DFT results

According to r2SCAN, a neutral vacancy on the ruthenium sublattice (VRu) (site 1 of 3) in RhRu$_3$Y$_4$ in P4/mmm (32-atom cell, from the pure elements) has a formation enthalpy of 0.8 eV.
At the PBEsol level, a neutral aluminum-on-tantalum antisite defect (AlTa) in AlCu$_2$Ta in P4mm (32-atom cell, from the pure elements) shows a formation enthalpy of 0.1 eV.
According to LDA, a neutral Pb-on-Se antisite (site 4 of 4) in MgPb2Se3 in P-3m1 (48-atom cell, from the pure elements) (remark: doubtful: it includes the strain energy of another functional's geometry) has a formation enthalpy of 3.7 eV.
At the r2SCAN level, a neutral vacancy on the sulfur sublattice (VS) in a sheet of ordered GaTe$_{0.5}$S$_{0.5}$ (48-atom cell, from the pure elements) shows a formation enthalpy of 3.7 eV.
At the r2SCAN level, a neutral arsenic-on-antimony antisite defect (AsSb) in a sheet of SbAsO$_3$ (30-atom cell, from the pure elements) shows a formation enthalpy of 0.4 eV.
According to BEEF-vdW, a neutral vacancy on the silicon sublattice (VSi) (site 4 of 6) in Si$_{11}$C in P-4m2 (48-atom cell, Si-rich) (remark: doubtful: it includes the strain energy of another functional's geometry) has a formation enthalpy of 3.0 eV.
According to r2SCAN+SOC, a neutral N interstitial in Sc6ZrS8 in Fm-3m (30-atom cell, from the pure elements) (remark: doubtful: it includes the strain energy of another functional's geometry) has a formation enthalpy of 1.4 eV.
At the MACE-MPA-0 (machine-learned potential) level, a neutral vacancy on the rubidium sublattice (VRb) in KRbSe$_5$ in Cm (28-atom cell, from the pure elements) shows a formation enthalpy of 2.3 eV.
At the HSE06 level, a neutral vacancy on the platinum sublattice (VPt) (site 1 of 4) in Cu$_2$Pt$_9$Ta in P4/mmm (24-atom cell, from the pure elements) (remark: doubtful: it includes the strain energy of another functional's geometry) shows a formation enthalpy of 1.8 eV.
According to PBEsol, a neutral Ag vacancy (site 5 of 5) in Ag5CuAl4 in Pm (40-atom cell, from the pure elements) has a formation enthalpy of 1.0 eV.
According to PET-OMAD-S (machine-learned potential), a neutral vacancy on the scandium sublattice (VSc) (site 3 of 3) in Zn$_4$CuSc$_5$ in P4/mmm (40-atom cell, from the pure elements) has a formation enthalpy of 2.0 eV.
According to HSE06, a neutral vacancy on the gallium sublattice (VGa) in ordered Sc$_3$In$_{0.5}$Ga$_{0.5}$ in P4/mmm (32-atom cell, from the pure elements) (remark: doubtful: it includes the strain energy of another functional's geometry) has a formation enthalpy of 3.8 eV.
At the HSE06 level, a neutral Ag-on-Zn antisite in MgAg3ZnGa in P21/m (36-atom cell, from the pure elements) (remark: doubtful: it includes the strain energy of another functional's geometry) shows a formation enthalpy of 0.0 eV.
According to r2SCAN+D3(BJ), a neutral vacancy on the mercury sublattice (VHg) (site 1 of 2) in Zn$_5$Hg$_2$S$_6$Te in R3m (42-atom cell, from the pure elements) (remark: doubtful: it includes the strain energy of another functional's geometry) has a formation enthalpy of 2.0 eV.
According to PET-OMat-S+D3(BJ) (machine-learned potential), a neutral S-on-Se antisite in Zn4S2SeTe in I-4 (32-atom cell, from the pure elements) has a formation enthalpy of -0.3 eV.
According to BEEF-vdW, a neutral Ga vacancy (4-fold site) in Ba2In5Ga3 in P-4m2 (30-atom cell, from the pure elements) (remark: doubtful: it includes the strain energy of another functional's geometry) has a formation enthalpy of 0.6 eV.
According to r2SCAN, a neutral vacancy on the cobalt sublattice (VCo) (site 4 of 7) in Ni$_3$Co$_{13}$ in Amm2 (32-atom cell, Ni-rich) has a formation enthalpy of 1.7 eV.
According to r2SCAN, a neutral vacancy on the germanium sublattice (VGe) (next to 4 Ge, 1 Nb, 1 Si and 4 W) in WNbGe$_2$Si$_2$ in P4mm (24-atom cell, from the pure elements) has a formation enthalpy of 2.2 eV.
At the PET-MAD-S 1.6+D3(BJ) (machine-learned potential) level, a neutral vacancy on the bismuth sublattice (VBi) (next to 1 Se and 5 Te) in Bi$_3$Sb$_3$Se$_2$Te$_7$ in P1 (30-atom cell, from the pure elements) shows a formation enthalpy of 1.9 eV.
At the MACE-MPA-0 (machine-learned potential) level, a neutral vacancy on the copper sublattice (VCu) in CuRbC$_2$ in P4$_2$/mmc (32-atom cell, from the pure elements) shows a formation enthalpy of 2.1 eV.
At the r2SCAN level, a neutral vacancy on the aluminum sublattice (VAl) (site 1 of 3) in Al$_5$TaTi$_4$ in P2/m (30-atom cell, from the pure elements) shows a formation enthalpy of 3.1 eV.
According to r2SCAN+rVV10, a neutral vacancy on the barium sublattice (VBa) in Al$_4$Ga$_3$CuBa$_2$ in P-4m2 (30-atom cell, from the pure elements) has a formation enthalpy of 3.6 eV.
According to r2SCAN, a neutral lithium interstitial defect (Li$_{\mathrm{i}}$) in ordered CdS$_{0.5}$Se$_{0.5}$ in Pm (24-atom cell, from the pure elements) has a formation enthalpy of -0.3 eV.
According to r2SCAN+rVV10, a neutral Si vacancy (site 1 of 4) in Ge3Si7 in I-4m2 (50-atom cell, Si-rich) has a formation enthalpy of 4.2 eV.